Calculated properties

formula  functional  remark  result
Ge$_{29}$Se$_{71}$ glass (at.%)  a learned potential  -  density 3.889 g cm⁻³; atomic number density ρ$_0$ 30.36 atoms/nm³; mean coordination number (MCN) 2.588
amorphous Ca70Zr20Mg5P5  r2SCAN  a learned potential made the glass  density 2.242 g cm⁻³; average CN 12.1; mean bond length 3.692 Å; energy of formation from the elements 0.00160 eV atom⁻¹
S$_{50}$Ge$_{20}$Sb$_{20}$Se$_{10}$ glass  r2SCAN+rVV10  a learned potential made the glass  density 3.749 g cm⁻³; Young's modulus 19.2 GPa; average CN 2.61; mean bond length 2.392 Å; energy of formation from the elements -0.222 eV atom⁻¹
(La$_2$O$_3$)$_{0.409}$(Sc$_2$O$_3$)$_{0.409}$(HfO$_2$)$_{0.182}$ glass  r2SCAN+rVV10  a learned potential made the glass  density 5.750 g cm⁻³; Young's modulus 109 GPa; average cation CN 6.28; mean bond length 2.298 Å; energy of formation from the elements -3.76 eV atom⁻¹
W$_{32}$Ni$_{25}$B$_{18}$P$_{25}$ glass (at.%)  r2SCAN  a learned potential made the glass  density 10.97 g cm⁻³; average CN 9.95; mean bond length 2.501 Å; energy of formation from the elements -0.0968 eV atom⁻¹
non-crystalline Ti$_{56}$Ni$_{32}$Fe$_{12}$ (at.%)  r2SCAN  a learned potential made the glass  density 6.182 g cm⁻³; average CN 12.4; mean bond length 2.722 Å; energy of formation from the elements -0.174 eV atom⁻¹
non-crystalline Cu$_{75}$La$_{25}$  r2SCAN  a learned potential made the glass  density 7.609 g cm⁻³; mean bond length 2.879 Å; energy of formation from the elements -0.0909 eV atom⁻¹
amorphous Zn46In32Ga22 oxide  r2SCAN+rVV10  a learned potential made the glass  density 5.963 g cm⁻³; Young's modulus 101 GPa; average cation CN 4.70; mean bond length 2.033 Å; energy of formation from the elements -1.73 eV atom⁻¹
amorphous Si75Ti25 oxide  r2SCAN+rVV10  a learned potential made the glass  density 2.436 g cm⁻³; Young's modulus 63.3 GPa; average cation CN 4.12; mean bond length 1.676 Å; energy of formation from the elements -3.03 eV atom⁻¹
amorphous Ge27Sb15Se29Te29  r2SCAN+rVV10  a learned potential made the glass  density 5.243 g cm⁻³; Young's modulus 23.2 GPa; average CN 2.75; mean bond length 2.628 Å; energy of formation from the elements -0.0745 eV atom⁻¹
amorphous Zr50Ti35La15 oxide  r2SCAN+rVV10  a learned potential made the glass  density 5.133 g cm⁻³; Young's modulus 121 GPa; average cation CN 6.37; mean bond length 2.144 Å; energy of formation from the elements -3.58 eV atom⁻¹
amorphous Si54Al24Ta22 oxide  a learned potential  -  density 3.400 g cm⁻³; atomic number density ρ$_0$ 65.60 atoms/nm³; average cation coordination 4.263
Ag$_{18}$Ge$_{20}$S$_{62}$ glass (at.%)  r2SCAN+rVV10  a learned potential made the glass  density 3.861 g cm⁻³; Young's modulus 26.8 GPa; average CN 3.19; mean bond length 2.384 Å; energy of formation from the elements -0.171 eV atom⁻¹
Al$_{0.5}$Si$_{0.5}$O$_{1.45}$N$_{0.2}$ glass  r2SCAN+rVV10  a learned potential made the glass  density 2.812 g cm⁻³; Young's modulus 122 GPa; average cation CN 4.19; mean bond length 1.731 Å; energy of formation from the elements -2.79 eV atom⁻¹
Si$_{0.95}$Zr$_{0.05}$O$_{0.07}$N$_{1.29}$ glass  r2SCAN+rVV10  a learned potential made the glass  density 3.190 g cm⁻³; Young's modulus 237 GPa; average cation CN 4.09; mean bond length 1.766 Å; energy of formation from the elements -1.18 eV atom⁻¹
amorphous Ge21S79  a learned potential  -  density 2.269 g cm⁻³; atomic number density ρ$_0$ 33.67 atoms/nm³; mean coordination number (MCN) 2.426